DFT results

detailed balance with unit sticking on optB88-vdW//rev-vdW-DF2 predicts that NH3 on the (10-11) surface of ruthenium (remark: the same calculation in rev-vdW-DF2 missed its lab check on binding energies) has a log10 of the desorption rate constant in s⁻¹ at 200 °C of 3.1, a log10 of the desorption rate constant in s⁻¹ at 300 °C of 5.1 and a log10 of the desorption rate constant in s⁻¹ at 400 °C of 6.5.

detailed balance with unit sticking on optB88-vdW//rev-vdW-DF2 predicts that H2O on the (321) surface of molybdenum (remark: the same calculation in rev-vdW-DF2 missed its lab check on binding energies) has a log10 of the desorption rate constant in s⁻¹ at 200 °C of 6.8, a log10 of the desorption rate constant in s⁻¹ at 300 °C of 8.2 and a log10 of the desorption rate constant in s⁻¹ at 400 °C of 9.2.